Calculated properties

Sr2Au3AgAl4 [C222], Zn substituting for Al (site 3 of 3), 1 in 12
functional: DFT (PBEsol)
density of states within about 0.4 eV of the Fermi level: 0.483 states/eV per atom

Ta2MoAlN2 [P4/nmm]
functional: r2SCAN+D3(BJ)-ATM+SOC
density of states within about 0.4 eV of the Fermi level: 0.294 states/eV per atom

Ir₂CoPt [P4mm, no. 99], palladium substitutional on cobalt (PdCo), 1 in every 8 substituted
functional: DFT (PBEsol)
substitution energy: 0.3 eV

TaMo3Se7Cl [P1], middle pair
functional: rVV10
density of states within about 0.4 eV of the Fermi level: 0.549 states/eV per atom

pyrite PtN₂, tellurium substitutional on platinum (TePt), 1 in every 8 substituted
functional: r2SCAN meta-GGA
remark: doubtful
substitution energy: 4.3 eV

In2Si2O7 [C2/m], Hf substituting for In, 1 in 6
functional: HSE06 hybrid DFT
theoretical widest gap near the Fermi level: 4.503 eV
theoretical gap between filled and empty levels: 0.000 eV

Mo₃B₂ [P4/mbm, no. 127], palladium substitutional on molybdenum (PdMo) (6-fold site), 1 in every 18 substituted
functional: TM
density of states within about 0.4 eV of the Fermi level: 0.498 states/eV per atom

ScNi9Ge2 [P4/mmm]
functional: optPBE-vdW
density of states within about 0.4 eV of the Fermi level: 0.782 states/eV per atom

D019 Mn₃Ga [P6₃/mmc, no. 194], tungsten substitutional on gallium (WGa), 1 in every 6 substituted
functional: PBEsol+DMFT
remark: not the ground state
largest lasting moment of a d shell in the paramagnet: 3.296 μB
largest instantaneous moment of a d shell: 3.513 μB

Sc₂InN₃ [P4/nmm, no. 129], silicon substitutional on nitrogen (SiN) (next to 1 In and 5 Sc), 8.33% Si-doped
functional: HSE06 hybrid DFT
theoretical gap between filled and empty levels: 0.000 eV

ordered Hg₀.₅Cd₀.₅S₀.₅Te₀.₅ [R3m, no. 160], neutral missing tellurium atom (VTe), 28-atom supercell, elemental reference states
functional: N12
defect formation energy: 1.2 eV

Ge₅Si [P-6m2, no. 187], gallium substitutional on silicon (GaSi), 1 in every 8 substituted
functional: r2SCAN+D3(BJ)
theoretical gap between filled and empty levels: 0.000 eV